Computed values

According to PBEsol ΔSCF on r2SCAN geometries, Al(Hf)-In(Hf) in monoclinic HfO2 (charge -2, atom: Al with 6 O at 1.85 to 2.12 Å, part of the defect) (remark: such values missed their lab check, which had only other elements) has an Al 2p core-level binding energy shift relative to substitutional Al on the Hf site in charge state -1 of -0.38 eV.
According to PBEsol ΔSCF on r2SCAN geometries, F(O)-Zn(Al) in alpha-Al2O3 (charge -2, atom: Al with 1 F at 1.77 Å and 5 O at 1.89 to 2.05 Å, 1.8 Å from the defect) (remark: such values missed their lab check, which had only other elements) has an Al 2p binding energy shift with respect to the pristine bulk of -0.69 eV.
At the HSE06 ΔSCF level, an Al atom (bonded to 4 O at 1.70 to 1.84 Å; 3.0 Å from the defect's centre; 1.9 Å into the amorphous Al2O3 from the interface) at an O vacancy with added S (charge +2; 0.7 Å into the amorphous InGaZnO4 from the interface) in a stack of non-crystalline Al2O3 layer over a non-crystalline InGaZnO4 underlayer (remark: atoms' shifts narrowly missed their lab check; one small model of the interface; includes a wider rearrangement of the stack; atoms move off their sites; the frozen core made Al's shifts 12% off in test molecules) shows a defect-induced shift in the Al 2p binding energy of the same atom of 0.53 eV.
At the r2SCAN ΔSCF on HSE06 geometries level, an added Al atom (bonded to 4 O at 1.77 to 1.85 Å; 2.1 Å into the amorphous InGa3Zn2O8 from the interface) at Al on Ga's site (charge 0; 2.1 Å into the amorphous InGa3Zn2O8 from the interface) in a stack of non-crystalline Al2O3 layer over a non-crystalline InGa3Zn2O8 underlayer (remark: atoms' shifts narrowly missed their lab check; one small model of the interface; the frozen core made Al's shifts 12% off in test molecules; includes this model's interface dipole) shows a ΔEB(Al 2p) referenced to the average line position inside the a-Al2O3 layer without the defect of 0.19 eV.